| Compound | Space group | Theory | Result |
|---|---|---|---|
| PbVBr4 | C2/m | r²SCAN+U+rVV10 | electron effective mass parallel to the layers 0.96 m₀; m_e* (DOS) 2.0 m₀; N_C (300 K) 6.8e+19 cm⁻³; CB1–CB2 separation within the CBM spin channel 0.49 eV; energy separation to the opposite-spin conduction band minimum 0.05 eV; hole effective mass 3.6 m₀ |
| C5H6N3NaO7 | P2_1/m, #11 | r²SCAN+rVV10 | electron effective mass parallel to the layers 13 m₀; m_e* (DOS) 5.5 m₀; N_C (300 K) 3.2e+20 cm⁻³; energy distance from the lowest conduction band to the next 0.13 eV; hole effective mass 6.9 m₀; in-plane hole mass 14 m₀ |
| C22H18CoN2O10 | P-1 | r²SCAN+rVV10 | electron effective mass parallel to the layers 8.3 m₀; m_e* (DOS) 5.8 m₀; N_C (300 K) 3.5e+20 cm⁻³; CB1–CB2 separation within the CBM spin channel 0.23 eV; energy separation to the opposite-spin conduction band minimum 0.01 eV; hole effective mass 4.4 m₀ |
| Ca(OH)At | C2/m, #12 | r²SCAN | electron effective mass parallel to the layers 0.27 m₀; m_e* (DOS) 0.26 m₀; N_C (300 K) 3.4e+18 cm⁻³; energy distance from the lowest conduction band to the next 1.59 eV; hole effective mass 0.76 m₀; in-plane hole mass 0.54 m₀ |
| C13H8Cu2N2O5 | C2/c, #15 | r²SCAN+rVV10 | electron effective mass parallel to the layers 4.7 m₀; m_e* (DOS) 8.6 m₀; N_C (300 K) 6.4e+20 cm⁻³; energy distance from the lowest conduction band to the next 0.00 eV; hole effective mass 44 m₀; in-plane hole mass 41 m₀ |
| CdVBr4 | C2/m, #12 | r²SCAN+U+rVV10 | electron effective mass parallel to the layers 0.34 m₀; m_e* (DOS) 0.37 m₀; N_C (300 K) 5.7e+18 cm⁻³; CB1–CB2 separation within the CBM spin channel 0.85 eV; hole effective mass 14 m₀; in-plane hole mass 11 m₀ |
| US2Cl2 | C2/m, #12 | r²SCAN+rVV10 | electron effective mass parallel to the layers 18 m₀; m_e* (DOS) 9.2 m₀; N_C (300 K) 7.1e+20 cm⁻³; CB1–CB2 separation within the CBM spin channel 0.00 eV; density of states effective mass of holes 28 m₀; N_V (300 K) 3.8e+21 cm⁻³ |
| LiH2I | Cmcm, #63 | r²SCAN+rVV10 | electron effective mass parallel to the layers 0.45 m₀; m_e* (DOS) 1.1 m₀; N_C (300 K) 2.7e+19 cm⁻³; energy distance from the lowest conduction band to the next 0.31 eV; hole effective mass 2.2 m₀; in-plane hole mass 2.8 m₀ |
| RbPaOBr4 | C2/m, #12 | r²SCAN+rVV10 | electron effective mass parallel to the layers 23 m₀; m_e* (DOS) 20 m₀; N_C (300 K) 2.3e+21 cm⁻³; energy distance from the lowest conduction band to the next 0.20 eV; hole effective mass 1.5 m₀; in-plane hole mass 1.2 m₀ |
| C8H8NO9Pr | P-1, #2 | r²SCAN+rVV10 | electron effective mass parallel to the layers 8.2 m₀; m_e* (DOS) 4.8 m₀; N_C (300 K) 2.7e+20 cm⁻³; energy distance from the lowest conduction band to the next 0.37 eV; hole effective mass 13 m₀; in-plane hole mass 21 m₀ |
| Ca2(O2)Br2 | C2/m | r²SCAN+rVV10 | electron effective mass parallel to the layers 0.91 m₀; m_e* (DOS) 8.8 m₀; N_C (300 K) 6.5e+20 cm⁻³; energy distance from the lowest conduction band to the next 2.27 eV; hole effective mass 1.9 m₀; in-plane hole mass 1.5 m₀ |
| Ag3I2F | Cmcm, #63 | r²SCAN+rVV10 | electron effective mass parallel to the layers 0.28 m₀; m_e* (DOS) 0.33 m₀; N_C (300 K) 4.8e+18 cm⁻³; energy distance from the lowest conduction band to the next 1.38 eV; hole effective mass 1.5 m₀; in-plane hole mass 2.5 m₀ |
| BiCuF6 | C2/m | r²SCAN+rVV10 | electron effective mass parallel to the layers 8.9 m₀; m_e* (DOS) 9.1 m₀; N_C (300 K) 6.9e+20 cm⁻³; CB1–CB2 separation within the CBM spin channel 0.00 eV; hole effective mass 1.7 m₀; in-plane hole mass 1.2 m₀ |
| TaOBr2 | C2/m | r²SCAN+rVV10 | electron effective mass parallel to the layers 0.63 m₀; m_e* (DOS) 1.3 m₀; N_C (300 K) 3.7e+19 cm⁻³; energy distance from the lowest conduction band to the next 0.42 eV; hole effective mass 5.8 m₀; in-plane hole mass 6.5 m₀ |
| C6H4HgN4S2 | C2/c, #15 | r²SCAN+rVV10 | electron effective mass parallel to the layers 4.3 m₀; m_e* (DOS) 5.7 m₀; N_C (300 K) 3.4e+20 cm⁻³; energy distance from the lowest conduction band to the next 0.08 eV; hole effective mass 2.1 m₀; in-plane hole mass 1.7 m₀ |
| Na2C6O4Br2·4H2O | P-1, #2 | r²SCAN+rVV10 | electron effective mass parallel to the layers 14 m₀; m_e* (DOS) 9.7 m₀; N_C (300 K) 7.6e+20 cm⁻³; energy distance from the lowest conduction band to the next 0.01 eV; hole effective mass 2.4 m₀; in-plane hole mass 2.0 m₀ |